Within PBEsol ΔSCF on HSE06 geometries, an O atom (bonded to 2 Al at 1.75 to 1.91 Å and 1 In at 2.21 Å; 2.5 Å from the defect's centre; 0.9 Å into the amorphous Al2O3 from the interface) at an O vacancy (charge 0; 0.1 Å into the amorphous In3GaZn2O8 from the interface) in a stack of a-Al₂O₃/a-In₃GaZn₂O₈ stack (remark: atoms' shifts narrowly missed their lab check; one small model of the interface; not converged with the cell's size; includes this model's interface dipole) is found to have an O 1s XPS peak shift toward higher binding energy from the average position inside the amorphous In₃GaZn₂O₈ before the defect is introduced of 0.40 eV, an initial-state component of the O 1s binding-energy shift, referenced to the average peak position inside the pristine a-In₃GaZn₂O₈ of -0.19 eV and a final-state relaxation component of the oxygen 1s photoemission shift from the average line inside the amorphous In₃GaZn₂O₈ before the defect is introduced of 0.59 eV.
The V_O–V_O complex in bixbyite In₂O₃ (space group #206) (overall spin moment 1 μB when the defect charge is +3, 0 μB when it is +2, metastable arrangement when it is +3) was studied in HISS (remark: one charge is never the lowest (negative U); the pair isn't bound at some charges; such values missed their lab check), where its luminescence band width at 0 K for capture of an electron by the defect with charge +3 equals 0.37 eV.
Within LAK on r2SCAN geometries, an O atom (bonded to 2 In and 2 Zn; 3.08 Å from the defect) at an O vacancy (charge 0; the missing O was bonded to 2 In and 1 Ga; nearest metals In at 1.7 Å, In at 1.8 Å, Ga at 2.2 Å, Ga at 2.9 Å and In at 3.4 Å) in a-InGaZnO₄ at a low density of 5.24 g/cm³ (remark: such values missed their lab check; a learned potential made the glass) is found to have an electric quadrupole coupling constant C_Q of the O-17 nucleus of 2.78 MHz.
Within PBE0-D3(BJ)//ωB97X-D3(BJ), the reaction AcOH(g) + e⁻ → CH₃CO(g) + OH⁺(g) + 2e⁻ (parent molecule: acetic acid) is found to have a thermochemical reaction threshold ΔE(0 K) of 17.56 eV.
Zn/Hf co-substituted wurtzite Al₀.₇₅Sc₀.₂₅N with cation-site fractions of 8.33% Zn and 8.33% Hf (zero stress, one Al₂₈Sc₁₂Hf₄Zn₄N₄₈ special quasirandom structure (SQS), single-domain) was studied in PBEsol (remark: not checked against measurements), where its e33 equals 2.77 C/m2, its e31 equals -0.74 C/m2, its e15 equals -0.27 C/m2 and its e31,eff of a substrate-clamped thin film equals -2.74 C/m2.
the Zr–Lu pair (neutral atoms, isolated) (spin treatment: unrestricted, state: lowest found) was studied in scalar-relativistic PBE0 (remark: unlike r2SCAN's), where its twice the total spin projection (2S_z) at 1.6 Å equals 1 and its twice the total spin projection (2S_z) at 2.2 Å equals 1.
C-covered fcc Rh(111), 8.0 C atoms nm⁻², random deposition followed by annealing (average of 2 samples, 100 Å² surface supercell) was studied in PBEsol + Boltzmann transport (remark: the same calculation in r2SCAN missed its lab check), where its drift-momentum loss fraction 1 − p on electron scattering (specular = 0) equals 0.880 and its (ρ_film − ρ_0)·t/2 for a thick film with two identical surfaces equals 4.59 μΩ cm nm.
Within BEEF-vdW on rev-vdW-DF2 geometries, an ordered monolayer of the alcohol C12H26O (R-OH → RO* + ½ H2, R = dodecyl) on (0001) face of bare ruthenium (coverage 5.29 molecules nm⁻², 1 per surface cell) (remark: this kind of calculation missed its lab check; such changes were mostly too negative) is found to have an overlayer-induced change in work function ΔW of -2.00 eV.
Within rev-vdW-DF2, the (101̄1) facet of hexagonal TaSi₂ (space group #181) (outer planes as cut: TaSi/Ta/TaSi/Si at depths of 0.0/0.6/1.2/1.7 Å) (remark: not checked against measurements) is found to have a specific surface energy (at mid-range chemical potentials) of 2.88 J m-2, a specific surface energy (Si-poor limit) of 2.76 J m-2 and a specific surface energy (Si-rich limit) of 3.00 J m-2.
Within scalar-relativistic r2SCAN, the S–Os pair (neutral atoms, isolated) (lowest electronic state found, classical scattering, repulsive part of the potential, vs. center-of-mass energy) (remark: not checked against measurements) is found to have a diffusion cross-section Q⁽¹⁾ at E = 100 eV of 3.95 Å², a diffusion cross-section Q⁽¹⁾ at E = 300 eV of 2.52 Å², a diffusion cross-section Q⁽¹⁾ at E = 1000 eV of 1.36 Å² and a diffusion cross-section Q⁽¹⁾ at E = 3000 eV of 0.697 Å².
Within HISS, the point defect Coᵢ in c-Si (N↑ − N↓ equivalent to 2 μB at q = +1 and 1 μB at q = 0) (remark: the spin is unsure; a lower electronic state was found; one charge would lose its carrier to a band; such values missed their lab check) is found to have a Franck–Condon energy E_FC in final charge state +1, from the ground-state geometry of initial charge state 0 of 0.24 eV, a mean number of phonons emitted (Huang–Rhys factor) on relaxing in charge state +1 from the charge 0 geometry of 12, a 1D effective phonon energy ħΩ, charge +1, +1/0 CCD of 19 meV, a Franck–Condon energy E_FC in final charge state 0, from the ground-state geometry of initial charge state +1 of 0.09 eV, a mean number of phonons emitted (Huang–Rhys factor) on relaxing in charge state 0 from the charge +1 geometry of 5.6 and a 1D effective phonon energy ħΩ, charge 0, +1/0 CCD of 16 meV.
Within PBEsol, tetragonal P42/nmc HfO₂ (epitaxial constraint: polar phase (001), biaxial strain -3%, orientation chosen by lowest energy for this phase) (remark: not checked against measurements) is found to have a min(a_pc, b_pc, c_pc) of 4.867 angstrom, a length of the middle pseudocubic axis of 5.071 angstrom and a largest of the three pseudocubic cell lengths of 5.215 angstrom.
AlHI₂* → AlHI* + I* on the Al-terminated Al₃Ta(110) surface was studied in harmonic transition-state theory on r2SCAN+rVV10//rev-vdW-DF2 (remark: the same calculation in rev-vdW-DF2 missed its lab check on barriers), where its log10 k_fwd (s⁻¹) at 200 °C equals 6.3, its log10 k_fwd (s⁻¹) at 300 °C equals 7.4, its log10 k_fwd (s⁻¹) at 400 °C equals 8.2, its log10 of the site-normalized backward rate constant in s⁻¹ at unit coverages, 300 °C equals 12.0 and its log10 γ at 300 °C, γ = reaction probability per gas-surface collision equals 0.0.
Within scalar-relativistic r2SCAN, the Ge–Br pair (neutral atoms, isolated) (spin treatment: unrestricted, state: lowest found) is found to have a S² expectation value at an internuclear distance of 1.2 Å of 0.76, a S² expectation value at an internuclear distance of 1.3 Å of 0.76, a S² expectation value at an internuclear distance of 1.4 Å of 0.76, a S² expectation value at an internuclear distance of 1.5 Å of 0.76, a S² expectation value at an internuclear distance of 1.6 Å of 0.76 and a S² expectation value at an internuclear distance of 1.8 Å of 0.76.
Within scalar-relativistic r2SCAN, the Ne–Au pair (neutral atoms, isolated) (spin treatment: unrestricted, state: lowest found) is found to have a twice the total spin projection (2S_z) at 1.2 Å of 1, a twice the total spin projection (2S_z) at 1.3 Å of 1, a twice the total spin projection (2S_z) at 1.4 Å of 1, a twice the total spin projection (2S_z) at 1.5 Å of 1, a twice the total spin projection (2S_z) at 1.6 Å of 1 and a twice the total spin projection (2S_z) at 1.8 Å of 1.
Ga on C's site in 4H-SiC (space group P63mc) (4H polytype, hexagonal (h) C site, charge -1) was studied in PBEsol, where its interatomic separation r(Ga-Si) for the 3 Si atoms closest to Ga equals 2.13 angstrom, its stretching force constant between gallium and each of its 3 nearest silicon atoms equals 16.8 eV/Å², its Ga–Si distance (4th nearest Si atom) equals 2.15 angstrom and its bond-stretching force constant k between Ga and its 4th closest Si atom equals 14.8 eV/Å².
Within r2SCAN, a suspended (111)-oriented film, 1.81 nm in thickness, of cubic RuAl (space group #221) (21-layer slab, Al-terminated on both sides) is found to have a relaxed interlayer distance between layers 1 and 2 from the top of 0.651 angstrom, a relaxed interlayer distance between layers 2 and 3 from the top of 0.929 angstrom and a relaxed interlayer distance between layers 3 and 4 from the top of 0.866 angstrom.
isolated Re atom on a suspended pristine 1H-WS₂ monolayer was studied in RPBE on r2SCAN+rVV10 geometries (remark: the same calculation in r2SCAN+rVV10 missed its lab check; a second code binds it more weakly; a lower state that displaces an atom of the sheet isn't counted), where its binding energy at the global-minimum site with respect to the free atom, positive if bound equals 0.54 eV.
An O atom (bonded to 1 Ga and 2 Zn; 2.59 Å from the defect) at an O vacancy (charge 0; the missing O was bonded to 1 In, 1 Ga and 2 Zn; nearest metals In at 1.5 Å, Ga at 1.8 Å, Zn at 1.8 Å, Zn at 2.8 Å and Ga at 3.7 Å) in amorphous multicomponent oxide with In, Ga and Zn cations in a mole ratio of 2:1:1 was studied in HSE06 on r2SCAN geometries (remark: such values missed their lab check; a learned potential made the glass), where its electric quadrupole coupling constant C_Q of the O-17 nucleus equals 4.74 MHz.
Within ωB97M-V//ωB97X-D3(BJ), gaseous LaH2(OH) (name: dihydrido(hydroxo)lanthanum) is found to have an energy of the optimised, rearranged cation relative to the vertically ionised molecule of -2.58 eV and an energy change on structural relaxation of the anion after vertical electron attachment of -0.03 eV.
Acetone adsorbed on bare molybdenum(110) (A = 1.12 nm² per cell) was studied in r2SCAN+rVV10 (remark: the adsorbed molecule has a nearly broken bond), where its adsorption-induced change in cell dipole moment, positive with the positive end outward equals 0.34 e Å, its adsorbate-induced work function shift equals -0.58 eV, its vibrational zero-point term in the adsorption energy equals 0.00 eV and its harmonic-limit adsorption entropy at 250 °C, 1 bar equals -199 J/(mol K).
Within LAK on r2SCAN geometries, an O atom (bonded to 3 In; 1.51 Å from the defect) at interstitial H (charge -1; as a hydroxyl; nearest metals Zn at 2.4 Å, In at 2.6 Å, In at 2.7 Å, In at 2.7 Å and In at 2.8 Å) in amorphous multicomponent oxide with In, Ga and Zn cations in a mole ratio of 5:1:3 (remark: such values missed their lab check; a learned potential made the glass; it may ionize in a larger cell; metals trap two of the electrons, and in HSE06 such forms are almost never as stable as charge +1) is found to have an electric quadrupole coupling constant C_Q of the O-17 nucleus of 3.41 MHz.
Within rev-vdW-DF2, the reaction BH2Cl* → BH2* + Cl* on Co(0001) is found to have a B–Cl distance in the transition state, breaking bond of 2.08 angstrom, a magnitude of the TS imaginary frequency with the slab atoms held fixed of 110 cm-1, a net Bader charge of the adsorbate at the transition state of -0.53 e and a ΔZPE‡ (forward) of -0.02 eV.
the gas-phase dissociative electron attachment e⁻ + Te(tBu)F → TeF⁻ + tBu was studied in ωB97M-V//ωB97X-D3(BJ) (remark: not checked against measurements), where its thermochemical reaction threshold ΔE(0 K) equals -0.02 eV.
Within PBEsol, an isolated Pd adatom on one pseudomorphic Pd layer grown on Cu(111) (remark: not checked against measurements; the adatom is metastable, as it's lower once it enters or rearranges the surface; the added element's arrangement is assumed) is found to have an adatom migration barrier for hopping in the most favorable direction of 0.095 eV.
Within r2SCAN, amorphous BN (sp²-bonded) containing one interstitial Ru atom (q = +1, mean over supercells) (remark: the glass is a bond-switching model; an electronic state is unsure; a saddle is unconfirmed) is found to have a Bader charge on the ruthenium (Ru) atom at the migration transition state of 0.63 e, a transition-state total magnetic moment for migration of 1.7 Bohr magnetons, a nearest-neighbor distance of Ru at the transition state of migration of 2.08 angstrom and an elastic strain energy of the glass network at the migration transition state of -3.02 eV.
Within r2SCAN, the point defect Cd_Zr in monoclinic ZrO₂ (space group #14) (charge state 0) is found to have a net Bader charge of one oxygen atom located 2.2 Å from the center of the defect, for the lower-valued of 2 kinds of site there of -1.32 e, an average Bader charge of 2 O atoms 2.2 Å from the defect center (higher-valued of 2 types at that distance) of -1.25 e, a mean Bader charge on 2 O atoms at 2.3 Å from the defect centre of -1.33 e, a net Bader charge of one oxygen atom located 2.4 Å from the centre of the defect of -1.33 e, a net Bader charge of one oxygen atom located 3.1 Å from the centre of the defect of -0.70 e and a mean Bader charge on 2 Zr atoms at 3.4 Å from the defect centre of 2.66 e.
trigonal CaAl₂Si₂ (space group #164) (relaxed using the r2SCAN functional) was studied in PBEsol, where its ballistic conductance per unit area across the (0001) plane equals 0.106 ×10¹⁵ S/m², its ballistic conductance per unit area across the (101̄0) plane equals 0.153 ×10¹⁵ S/m², its ballistic conductance per unit area across the (112̄0) plane equals 0.156 ×10¹⁵ S/m² and its ballistic conductance per unit area across the (101̄1) plane equals 0.146 ×10¹⁵ S/m².
the gas-phase dissociative electron attachment e⁻ + AlH(OiPr) → Al(OiPr) + H⁻ was studied in r2SCAN-D4//ωB97X-D3(BJ) (remark: not checked against measurements), where its thermochemical reaction threshold ΔE(0 K) equals 0.98 eV.
Within ωB97M-V//PBE0-D3(BJ), the gas-phase reaction PCl2(NHtBu) → PCl2 + NHtBu (remark: not checked against measurements) is found to have a ΔH_diss(298 K) of the bond of 327.1 kJ/mol, a reaction Gibbs free energy at 298 K and 1 bar of 270 kJ/mol, a reaction Gibbs free energy at 500 K and 1 bar of 230 kJ/mol and a reaction Gibbs free energy at 700 K and 1 bar of 190 kJ/mol.
rhombohedral LiNbO₃ (space group #161) (LiNbO₃-type crystal, [1̄100] shear loading on (0001), cell otherwise free to relax) was studied in RPBE (remark: the structure may change to another form before the highest stress), where its τ_true at shear strain γ = 14% equals 4.65 GPa, its τ_true at shear strain γ = 15.8% equals 4.67 GPa, its τ_true at shear strain γ = 17.5% equals 4.85 GPa, its τ_true at shear strain γ = 21% equals 5.07 GPa, its τ_true at shear strain γ = 22.8% equals 4.92 GPa and its τ_true at shear strain γ = 24.5% equals 1.77 GPa.
tetragonal (P42/nmc) ZrO2 with Gd on 12.5% of the cation sites, Ge on 6.25% of the cation sites and compensating vacancies on 3.12% of the O sites (stress-free, one quasi-random Zr26Gd4Ge2O62 cell) was studied in LDA (remark: the same calculation in r2SCAN+rVV10 missed its lab check), where its direction-averaged clamped-strain static permittivity equals 30.2, its smallest eigenvalue of the static ε_r tensor at zero strain change equals 26.0, its second-largest principal static permittivity at constant strain equals 28.9 and its ε_max^S (static, largest principal value) equals 35.8.